transition state for the gas-phase protolysis reaction Ni(CH₂CHCH₂)₂ + HI → Ni(CH₂CHCH₂)I + CH₃CHCH₂, singlet path by ωB97X-D3(BJ) -> imaginary-mode wavenumber (magnitude) 374 cm⁻¹, r(Ni–H) for the extra bond linking the two reactants 1.60 Å, Mayer bond order of the extra nickel–hydrogen bond connecting the two reactant fragments 0.32, Hirshfeld charge of the first reactant fragment 0.08 e
bare Co(0001) facet, reaction Me* + H* → CH4 (ligand's removal by adsorbed hydrogen; following CH4 → Me* + H*), 0.84 nm² cell by RPBE//r2SCAN+rVV10 (remark: not checked against measurements) -> reaction energy to the separated products -0.52 eV, reaction energy ΔE before by-product desorption, products adsorbed -0.41 eV, desorption energy E_des (gaseous product) -0.11 eV
amorphous 2:3:1 indium-gallium-zinc oxide, In atom (with a share of the trapped electrons; neighbours O at 2.10, 2.12 and 2.15 Å; nearest metal In at 2.72 Å; 2.02 Å from the defect) at an O vacancy (charge 0; the missing O was bonded to 3 In; nearest metals In at 1.8 Å, In at 2.0 Å, In at 2.5 Å, Zn at 3.4 Å and Ga at 3.5 Å) by DFT-r2SCAN (remark: such values missed their lab check, which had only other elements; a learned potential made the glass) -> nuclear quadrupole interaction constant C_Q(¹¹⁵In) -292 MHz, η_Q 0.76
the first intermediate in the aqueous cleavage of the Ge-Ge bond of Ge(GeH3)2(OH)-GeH3 (a cluster model of germanium) by HF with H3O⁺, 3 further explicit waters, etchant at 1 mol/L, its parts already together, associative path; at this point: adduct by B3LYP-D4/C-PCM -> Ge–Ge(leaving group) distance 2.444 Å, d(Ge–F) of the new bond 1.945 Å, angle θ between the newly formed bond and the bond to the leaving group (LG) 97 °
amorphous 1:1:2 indium-gallium-zinc oxide, Zn atom (bonded to 4 O; 2.74 Å from the defect) at an O vacancy holding two H (charge 0; as two H on metals; the missing O was bonded to 2 In and 2 Zn; nearest metals Zn at 1.8 Å, In at 2.2 Å, In at 2.4 Å, Zn at 2.6 Å and Ga at 3.3 Å) by DFT-r2SCAN (remark: such values missed their lab check; a learned potential made the glass; the sign means little, as η is near 1) -> ⁶⁷Zn quadrupolar coupling constant C_Q 23.1 MHz, η_Q 0.96
Mo(110) with no preadsorbed species, band of the antisymmetric Si-C stretch of CH3 bonded to Mo and Si (one mode per cell) at the reacting site before the step Cl* + SiMe3* → SiMe3Cl (earlier: SiMe3Cl dissociates at its bond to Cl), 1.1 nm² cell by rev-vdW-DF2 (remark: not checked against measurements) -> IR intensity per cell with the field normal to the surface 0.0 km/mol
Hf(HCl)CpNCl2 adsorbed on Hf/N-terminated HfN(100) by RPBE//rev-vdW-DF2 (remark: the same calculation in rev-vdW-DF2 missed its lab check; an adsorbate's ring lies on the surface, and has nearly left its metal; some starts fell apart, so it may be short-lived) -> ΔE_form, energy zero set by solid Hf and CH₄, HCl, NH₃ and H₂ gases 1.29 eV
HZO (HfZrO₄) in Pc, F-Sc pair (F_O–Sc_Hf), polar orthorhombic phase, Hf and Zr in alternate (001) planes, charge 0, on the O site with 2 Hf at 2.04 to 2.13 Å and 1 Zr at 2.17 Å, atom: F with 1 Sc at 2.15 Å, 1 Hf at 2.25 Å, 1 Zr at 2.28 Å and 4 O at 2.49 to 2.76 Å, part of the defect by PBEsol ΔSCF on r2SCAN geometries (remark: such values missed their lab check, which had only other elements) -> F 1s core-level shift with respect to F_O in the +1 charge state -0.48 eV
Mg interstitial in a-W₄N, relaxed from the largest voids, mean over sites by DFT-r2SCAN (remark: not checked against measurements; a learned potential made the glass; the glass settled further at some sites) -> solution energy with respect to elemental bulk Mg 1.30 eV
amorphous In-Zn oxide (In:Zn = 1:3), O atom (bonded to 4 Zn; 3.18 Å from the defect) at an O vacancy (charge +2; the missing O was bonded to 1 In and 2 Zn; nearest metals Zn at 2.2 Å, In at 2.2 Å, Zn at 2.2 Å, Zn at 2.5 Å and Zn at 2.8 Å) by LAK on r2SCAN geometries (remark: such values missed their lab check; a learned potential made the glass) -> oxygen-17 quadrupolar coupling C_Q -1.48 MHz
gaseous Si(CH2SiMe3)Cl3, name: trichloro(trimethylsilylmethyl)silane by binary-encounter-Bethe (BEB) theory on G0W0 levels//ωB97X-D3(BJ) (remark: not checked against measurements) -> total electron-impact ionization cross section Q_ion(100 eV) 27.3 Å², total electron-impact ionization cross section Q_ion(200 eV) 21.0 Å², total electron-impact ionization cross section Q_ion(500 eV) 12.0 Å², total electron-impact ionization cross section Q_ion(1000 eV) 7.18 Å²
gaseous GaH2(NHtBu), name: (tert-butylamido)dihydridogallium by binary-encounter-Bethe (BEB) theory on Hartree-Fock orbitals with an ωB97M-V threshold (remark: this method missed its lab check) -> peak electron-impact total ionization cross section (TICS) 16.5 Å²
monoclinic HfO2 in P21/c, Mg on Hf's site next to Zr on Hf's site, charge -1, spin 1/2, about C1 symmetry, nucleus: Hf with 7 O at 2.03 to 2.21 Å, 2.16 Å from the atom with the most spin by DD-PBE0 on HSE06 geometries (remark: this charge is never the stable one) -> integrated spin magnetization in the atom's Voronoi volume -0.012 electrons
nickel monosilicide (NiSi) in Pnma, pair of carbon atoms substituting for nickel in off-center positions, MnP type structure, 96-site supercell, 5.11 Å apart, on lattice sites 4.08 Å apart, sharing no host neighbours, each C beside 4 Si and 1 Ni by DFT-r2SCAN -> C displacement from the ideal lattice site (larger of 2 distinct values) 0.91 Å
an SnS-type monolayer of SnTe, at +2% strain along the armchair axis with the other axis held, in a form that is relaxed from a start with the two planes slid opposite ways, and the metals close together between the chalcogens, on the polar form's lattice by DFT (LDA) (remark: not checked against measurements) -> ΔE vs. the polar structure 229.68 meV per 4-atom cell
Sc at the coincidence-site interface joining Mo(110) to TiN(001), one solute atom per 0.84 nm², matched at 12:10 surface cells, rotated by 26.2°, TiN strained by -1.9% and -4.1% by DFT-r2SCAN (remark: not checked against measurements; an idealized interface, with no sites tried inside the TiN) -> E_seg at the most favorable segregation site, relative to a substitutional site in bulk Mo (negative if bound) -0.80 eV